crystal; space group; case; theory; lowest Γ-point phonon frequency excluding acoustic modes (imaginary reported as negative) [1/cm]
hexagonal In2Ni3Ge; P6/mmm, hexagonal; (11-20) in-plane biaxial strain of -0.8%; PET-MAD-S 1.6 (machine-learned potential); 62.14